DFT results

clean (-111) facet of monoclinic HfO2, reaction HfCl3* → HfCl2* + Cl* (further dissociation; following HfCl4 → HfCl3* + Cl*; the grafted Hf is bonded to two O of the surface), 1.31 nm² surface cell by r2SCAN+rVV10 -> r(Cl-Hf), bond formed, in the product geometry 2.78 Å
HfF4(100) with one added HfF4 unit, ligand transfer F* + SiCl4 → Cl* + SiFCl3, which hands Cl to the added Hf atom (originally bonded to 6 F), 1.52 nm² cell by r2SCAN+rVV10 -> r(Cl–Hf) for the newly formed bond, product 2.32 Å